orthorhombic ordered Sn0.5Ge0.5O2 in #31, V_Sn^{0}, 24-atom supercell, referenced to the pure elements by PET-OMat-S (machine-learned potential) -> E_form 10.84 eV
TiMgO3, two-dimensional structure by WC -> VBM depth below vacuum 5.19 eV
Ge2SSe, sheet by DFT (LDA) -> calculated maximum bandgap in the neighbourhood of the Fermi energy 1.356 eV, calculated electronic gap between occupied and empty levels 1.356 eV
trigonal Hf3CN2 in #164, C_N^{0}, in-plane biaxial strain of +0.8%, (0001) orientation (pseudocubic {111}), 24-atom simulation cell by DFT-PBEsol -> average DOS within approximately ±0.4 eV of the Fermi level 0.256 states/eV per atom
orthorhombic InI in #63, two-dimensional structure, 2-layer slab by HSE06@PBE -> VBM depth below vacuum 5.10 eV
Ti2SiGe, (010) film, about 7 Å thick (on the ordered crystal's own axes), with Pt for the outermost Ge by DFT-PBEsol -> mean NN distance 2.554 Å, out-of-plane distance between the outermost atoms 5.983 Å, shortest interatomic distance between a substituted site and the remainder of the film 2.505 Å
Pd6Ge2Si in P-6 by DFT-PBEsol -> length of lattice vector a 6.603 Å, unit cell dimension c 3.462 Å
monoclinic TiSiC2 in #8, Sb_Si (site 4 of 5), dopant: Sb, 20% by r2SCAN+D3(BJ) (remark: doubtful: the moment doesn't fit the electron count, so bands are partly filled on this k-mesh) -> calculated maximum bandgap in the neighbourhood of the Fermi energy 0.780 eV, calculated electronic gap between occupied and empty levels 0.000 eV
orthorhombic Al6CuNi5 in #65, (0 1 0) surface plane, 6.1 Å slab by DFT-PBEsol -> work function 4.74 eV
GeS in R3m, (11-20) surface, 11.3 Å film by DFT-PBEsol -> mean NN distance 2.444 Å, film thickness (nucleus to nucleus) 9.356 Å, shortest interatomic distance 2.389 Å
PbSi3Ge4 in P-43m by PET-MAD-S 1.6 (machine-learned potential) -> highest zone-center phonon frequency of the computed cell 380.4 cm-1, mixing enthalpy with respect to F-43m SiGe and F-43m PbGe 62.49 meV/atom
fcc Al, (3 1 1) surface plane, 6.1 Å slab by r2SCAN+D3(BJ) -> average DOS within approximately ±0.2 eV of the Fermi level 0.345 states/eV per atom
trigonal GaIn3Se3S in #156, Si_In (site 2 of 3), site fraction 1/12 by PET-OMat-S+D3(BJ) (machine-learned potential) -> substitution energy E_sub 0.95 eV
orthorhombic ordered W0.5Mo0.5O3 in #26, two-dimensional structure, 2-layer slab by DFT-PBE -> calculated band-gap energy 0.52 eV
BaSrTi2O6 in I4mm, N substituting for O (site 2 of 2), 16.7% N by PW91 -> total spin magnetic moment of the cell 1 μB, max. atomic spin moment m_s 0.663 μB
cubic K2S in #225, (1 1 1) surface plane, 8.6 Å slab by PW91 (remark: doubtful: it includes the strain energy of another functional's geometry) -> surface energy σ 0.17 J/m²
tetragonal NbVO4 in #109, (1 1 0) surface plane, 7.0 Å slab by DFT-PBEsol -> magnetization M 0.22 Bohr magnetons per atom
GeSiN2O in P21, (001) surface, 19.2 Å film by DFT-PBEsol -> mean NN distance 1.700 Å, film thickness (nucleus to nucleus) 17.59 Å, shortest interatomic distance 1.635 Å
Co2GeSi in P21, (100) surface, 13.6 Å film by DFT-PBEsol (remark: doubtful: it includes the strain energy of another functional's geometry) -> surface energy σ 1.80 J/m²
orthorhombic ordered Hf0.5Zr0.5O2 in #50 by PET-OMat-S (machine-learned potential) -> average volume per atom 11.4 A^3/atom
monoclinic MoW2S4Se2 in #8 by MACE-MPA-0+D3(BJ) (machine-learned potential) -> average volume per atom 18.5 A^3/atom
trigonal MoSi3C4 in #156, Si_Mo^{0}, 32-atom supercell by DFT-PBEsol (remark: doubtful: the average over energy may be far from the value at the Fermi level itself, and can even change the other way) -> average DOS within approximately ±0.4 eV of the Fermi level 0.221 states/eV per atom
trigonal TaGeSi in #153, (0001) surface plane, 8.9 Å slab by DFT-PBEsol -> mean NN distance 2.591 Å, film thickness (nucleus to nucleus) 7.041 Å, shortest interatomic distance 2.521 Å
cubic NaI in #225 by HSE06@PBE -> calculated band-gap energy 4.56 eV [experiment: band gap 5.8 eV]
Pd3Ni5 in Pm, Co substituting for Pd (next to 4 Ni and 8 Pd), 16.7% Co by DFT-PBEsol -> length of lattice vector a 4.428 Å, unit-cell edge length b 2.592 Å, unit cell dimension c 8.309 Å, mean dopant–neighbour distance over the 12 closest atoms 2.595 Å, ΔV_atom/V_atom -2.362 %
ScBiO2Te in I4mm, Pb substituting for Bi, 1 in 5 by PET-OMat-S (machine-learned potential) -> substitution energy E_sub -0.19 eV
RbScO2 in R-3m, (11-20) surface, 9.6 Å film by DFT (LDA) -> electron affinity χ 1.28 eV
rhombohedral SnSc2PbO6 in #146 by mBJ -> m_h* (harmonic average over directions) 3.275 m₀
trigonal NaCs2Br3 in #164, (11-20) surface plane, 9.5 Å slab by DFT-PBE -> VBM depth below vacuum 5.51 eV
hexagonal GaGdMg in #189, (10-10) surface plane, 6.3 Å slab by DFT-PBEsol -> mean NN distance 2.823 Å, film thickness (nucleus to nucleus) 4.929 Å, shortest interatomic distance 2.734 Å
Ge2Si in Pmn21, (100) surface, 7.8 Å film, hydrogen-capped by RPBE (remark: doubtful: it includes the strain energy of another functional's geometry) -> surface energy referenced to the bulk and molecular H2 0.261 J/m²
CsCl-type CsH in #221, (1 1 0) surface plane, 5.4 Å slab by PET-MAD-S 1.6 (machine-learned potential) -> surface energy σ 0.18 J/m²